Computed values

Calculations on a (100)-oriented SrIrP surface (P2$_1$3, #198) (top layer Ir, then Sr) with r²SCAN yield a surface formation energy of 1.36 J/m^2.
Calculations on the (510) surface of Zn4MnS5 (Cm) (ending in Zn4MnS5 over Zn4MnS5) with r²SCAN yield a surface energy averaged over both terminations of 0.57 J/m^2 and a mean direction-averaged surface stress (tensile positive) of 0.2 N/m.
With r2SCAN+rVV10 with HSE06 band edges, we obtain for a substitutional calcium impurity at the yttrium site in Y$_2$Te$_3$ (R-3m, #166) (in the growth that favours it most) a defect formation energy E^f for a mid-gap Fermi level of 0.86 eV.
Calculations on the hydrogen interstitial in Sb$_2$(SO$_4$)$_3$ (P2$_1$/c, #14) with r2SCAN with HSE06 band edges (remark: further charges may be stable) yield a (+/−) thermodynamic transition level above the valence band edge of 3.50 eV and a (+/−) thermodynamic transition level below the conduction band edge of 2.08 eV.
With r2SCAN+rVV10, we obtain for BeGaI$_3$ (Ama2, #40) a calculated monolayer energy gap of 3.22 eV, a calculated minimum direct band gap of the monolayer of 3.33 eV and a calculated monolayer bandgap with SOC of 3.02 eV.
With r2SCAN with HSE06 band edges, we obtain for a substitutional antimony impurity at the germanium site in Cu$_2$CdGeSe$_4$ (Pmn2$_1$, #31) (in the growth that favours it most) an E$_{form}$ at the VBM (q = +1) of 0.56 eV, an E$_{form}$ at the VBM (q = 0) of 1.20 eV and an E$_{form}$ at the VBM (q = -1) of 2.24 eV.
With HSE06, we obtain for a molybdenum-site vacancy in ordered W$_{0.5}$Mo$_{0.5}$Se$_2$ (P-6m2, #187) a (+/0) thermodynamic transition level above the valence band edge of 0.05 eV, a (+/0) thermodynamic transition level below the conduction band edge of 1.37 eV, a (0/−) thermodynamic transition level above the valence band edge of 0.40 eV, a (0/−) thermodynamic transition level below the conduction band edge of 1.02 eV, a (−/2−) thermodynamic transition level above the valence band edge of 1.06 eV and a (−/2−) thermodynamic transition level below the conduction band edge of 0.35 eV.
With r²SCAN, we obtain for a dilute substitutional strontium impurity at the vanadium site in rock-salt VN (Fm-3m, #225) a solution enthalpy at the solid solubility limit of 4.14 eV and a relaxation volume ΔV$_{rel}$ of 14.1 Å³ per solute atom.
With HSE06, we obtain for a complex of a substitutional gallium impurity at the hafnium site and a substitutional carbon impurity at the oxygen site in ordered Hf$_{0.5}$Zr$_{0.5}$O$_2$ (Pc, #7) (an ordered alloy) (remark: the host may rearrange around C_O–Ga_Hf(+5); C_O–Ga_Hf(+5) may not be converged) a magnetic moment (q = +5) of 0 μB.
Calculations on TiSe$_2$ (R-3m, #166) with r2SCAN+rVV10 yield a single-layer work function Φ of 5.46 eV, an overall nucleus-to-nucleus thickness of the 2D sheet of 3.04 Å, a layer strain upon isolation from the bulk of 0.0 %, an interlayer spacing in the crystal of 6.69 Å and a shortest interlayer contact of 3.65 Å.
With r2SCAN+rVV10, we obtain for a (0001)-oriented 3R-GaSe surface (top layer Se, then Ga) a surface energy averaged over both terminations of 0.13 J/m^2, an E$_{cleav}$ of 15.7 meV/Å^2 and a mean direction-averaged surface stress (tensile positive) of 0.1 N/m.
With r2SCAN+U, we obtain for a (100)-oriented Ni$_3$Sb$_4$O$_6$F$_6$ surface (I-43m, #217) (top layer a half layer of O$_2$F$_2$, then 2 Sb, from the bulk band edges) an ionization potential (IP) of 7.18 eV.
Calculations on a (10-10)-oriented CuIn surface (P6/mmm, #191) (top layer CuIn, then In) with r²SCAN yield a work function of 4.42 eV.
With r2SCAN with HSE06 band edges, we obtain for Ga vacancy in GaNbO4 (C2/m) (in the growth that favours it most) a defect formation energy E^f for a mid-gap Fermi level of 3.78 eV.
With r2SCAN on a learned potential's paths, we obtain for migration of the aluminum vacancy in purple plague (AuAl$_2$) (Fm-3m, #225) (path: the easiest) a migration barrier of 1.07 eV.
With HSE06, we obtain for a (100)-oriented BaTm$_2$CoO$_5$ surface (Pnma, #62) (top layer 2 O, then Tm, from the bulk band edges) (remark: 4f levels left out) a CBM depth below vacuum of 0.89 eV.